Calculated properties

According to DFT-PBEsol, polar Pca2₁ HfO2 with cation-site fractions of 12.5% Y and 12.5% Nb (σ = 0, Hf24Y4Nb4O64 SQS (one configuration), monodomain, direction 1 = longest axis, direction 3 = +P defined from the fluorite structure) (remark: not checked against measurements) has a piezoelectric modulus e33 of -1.53 C/m2, a piezoelectric modulus e31 of -1.91 C/m2, a piezoelectric modulus e32 of -1.58 C/m2, a piezoelectric modulus e15 of -0.29 C/m2 and a piezoelectric modulus e24 of 0.80 C/m2.

According to DFT-PBEsol, Be-substituted wurtzite ZnO (25% cation-site substitution) ((0001)-oriented film at +3% biaxial strain, single Zn36Be12O48 special quasirandom structure, monodomain) (remark: not checked against measurements) has a piezoelectric modulus e33 of 1.66 C/m2, a piezoelectric modulus e31 of -0.31 C/m2, a piezoelectric modulus e15 of -0.25 C/m2 and an e31,f piezoelectric coefficient of a substrate-clamped film of -1.17 C/m2.

At the DFT-r2SCAN level, Mg/Zr co-substituted wurtzite-type AlN with cation fractions x_Mg = 25% and x_Zr = 25% and the dopants successively filling adjacent cation planes normal to [0001] (no external stress, supercell composition Al24Mg12Zr12N48, one polar domain) (remark: not checked against measurements) shows a piezoelectric modulus e33 of 1.47 C/m2, a piezoelectric modulus e31 of -0.49 C/m2, a piezoelectric modulus e15 of -0.44 C/m2 and an e31,f piezoelectric coefficient of a substrate-clamped film of -1.21 C/m2.

According to DFT (LDA), Lu-substituted wurtzite GaN (16.7% cation-site substitution) ((0001)-oriented film at +1% biaxial strain, single Ga40Lu8N48 special quasirandom structure, monodomain) (remark: not checked against measurements) has a piezoelectric modulus e33 of 1.52 C/m2, a piezoelectric modulus e31 of -0.48 C/m2, a piezoelectric modulus e15 of -0.26 C/m2 and an e31,f piezoelectric coefficient of a substrate-clamped film of -1.11 C/m2.

According to DFT-HSE06, Li-P co-doped wurtzite GaN with 12.5% Li and 12.5% P on the cation sites (unstressed single-domain crystal, disorder represented by a single Ga36Li6P6N48 quasirandom cell) (remark: not checked against measurements) has a piezoelectric modulus e33 of 0.29 C/m2, a piezoelectric modulus e31 of -0.31 C/m2, a piezoelectric modulus e15 of -0.22 C/m2 and an e31,f piezoelectric coefficient of a substrate-clamped film of -0.39 C/m2.

At the r2SCAN+rVV10 level, Y-doped polar orthorhombic HfO2 (Pca2₁) with Y on 6.25% of cation sites and charge-compensating vacancies on 1.56% of O sites ((001)-oriented film, ε = +2% (biaxial), one Hf30Y2O63 special quasirandom structure, monodomain, x1 along the long cell axis, x3 along P referenced to fluorite) (remark: not checked against measurements) shows a piezoelectric modulus e33 of -1.96 C/m2, a piezoelectric modulus e31 of -2.72 C/m2, a piezoelectric modulus e32 of -1.73 C/m2, a piezoelectric modulus e15 of -0.53 C/m2 and a piezoelectric modulus e24 of 0.40 C/m2.

According to DFT (LDA), Mg-doped polar orthorhombic ZrO2 (Pca2₁) with Mg on 3.12% of cation sites and charge-compensating vacancies on 1.56% of O sites ((001)-oriented film, ε = -3% (biaxial), one Zr31MgO63 special quasirandom structure, monodomain, x1 along the long cell axis, x3 along P referenced to fluorite) (remark: not checked against measurements; functionals disagree widely) has a piezoelectric modulus e33 of -0.52 C/m2.

According to DFT-PBEsol, Sc-substituted wurtzite GaN (33.3% cation-site substitution) ((0001)-oriented film at -1% biaxial strain, single Ga32Sc16N48 special quasirandom structure, monodomain) (remark: not checked against measurements) has a piezoelectric modulus e33 of 1.36 C/m2, a piezoelectric modulus e31 of -0.58 C/m2, a piezoelectric modulus e15 of -0.31 C/m2 and an e31,f piezoelectric coefficient of a substrate-clamped film of -1.27 C/m2.

At the r2SCAN+rVV10 level, Ba-doped polar orthorhombic ZrO2 (Pca2₁) with Ba on 6.25% of cation sites and charge-compensating vacancies on 3.12% of O sites ((001)-oriented film, ε = +2% (biaxial), one Zr30Ba2O62 special quasirandom structure, monodomain, x1 along the long cell axis, x3 along P referenced to fluorite) (remark: not checked against measurements) shows a piezoelectric modulus e33 of -2.41 C/m2, a piezoelectric modulus e31 of -2.97 C/m2, a piezoelectric modulus e32 of -2.94 C/m2, a piezoelectric modulus e15 of -0.77 C/m2 and a piezoelectric modulus e24 of 0.26 C/m2.

At the DFT-HSE06 level, Al0.67Sc0.33N (wurtzite), Si content 18.8% of cation sites, compensating cation vacancies 6.25% of cation sites (unstressed single-domain crystal, disorder represented by a single Al20Sc16Si9N48 quasirandom cell) (remark: not checked against measurements) shows a piezoelectric modulus e33 of 2.64 C/m2, a piezoelectric modulus e31 of -0.67 C/m2, a piezoelectric modulus e15 of -0.18 C/m2 and an e31,f piezoelectric coefficient of a substrate-clamped film of -2.32 C/m2.

At the DFT-r2SCAN level, Mg-substituted wurtzite ZnO (16.7% cation-site substitution) ((0001)-oriented film at +1% biaxial strain, single Zn40Mg8O48 special quasirandom structure, monodomain) (remark: not checked against measurements) shows a piezoelectric modulus e33 of 1.48 C/m2, a piezoelectric modulus e31 of -0.57 C/m2, a piezoelectric modulus e15 of -0.44 C/m2 and an e31,f piezoelectric coefficient of a substrate-clamped film of -1.40 C/m2.

At the DFT (LDA) level, wurtzite GaN with Sc on 33.3% of the cation sites (stress-free, one quasi-random Ga32Sc16N48 cell, single domain) (remark: not checked against measurements) shows a piezoelectric modulus e33 of 1.82 C/m2, a piezoelectric modulus e31 of -0.58 C/m2, a piezoelectric modulus e15 of -0.28 C/m2 and an e31,f piezoelectric coefficient of a substrate-clamped film of -1.61 C/m2.

At the DFT (LDA) level, wurtzite Al0.67Sc0.33N with B on 16.7% of the cation sites ((0001) film at -1% biaxial strain, one quasi-random Al24Sc16B8N48 cell, single domain) (remark: not checked against measurements) shows a piezoelectric modulus e33 of 2.51 C/m2, a piezoelectric modulus e31 of -0.68 C/m2, a piezoelectric modulus e15 of -0.23 C/m2 and an e31,f piezoelectric coefficient of a substrate-clamped film of -2.26 C/m2.

According to DFT-r2SCAN, polar orthorhombic (Pca21) ZrO2 ((101) film at +2% biaxial strain, single domain, axis 1 the long one and 3 along the polarization as counted from fluorite) (remark: not checked against measurements) has a piezoelectric modulus e33 of -1.68 C/m2, a piezoelectric modulus e31 of -2.99 C/m2, a piezoelectric modulus e32 of -2.08 C/m2, a piezoelectric modulus e15 of -0.39 C/m2 and a piezoelectric modulus e24 of 0.78 C/m2.

At the r2SCAN+rVV10 level, Gd-substituted wurtzite GaN (25% cation-site substitution) (unstressed single-domain crystal, disorder represented by a single Ga36Gd12N48 quasirandom cell) (remark: not checked against measurements) shows a piezoelectric modulus e33 of 1.43 C/m2, a piezoelectric modulus e31 of -0.62 C/m2, a piezoelectric modulus e15 of -0.36 C/m2 and an e31,f piezoelectric coefficient of a substrate-clamped film of -1.26 C/m2.

According to DFT (LDA), Be-Ge co-doped wurtzite AlN with 8.33% Be and 8.33% Ge on the cation sites (unstressed single-domain crystal, disorder represented by a single Al40Be4Ge4N48 quasirandom cell) (remark: not checked against measurements) has a piezoelectric modulus e33 of 1.56 C/m2, a piezoelectric modulus e31 of -0.62 C/m2, a piezoelectric modulus e15 of -0.33 C/m2 and an e31,f piezoelectric coefficient of a substrate-clamped film of -1.09 C/m2.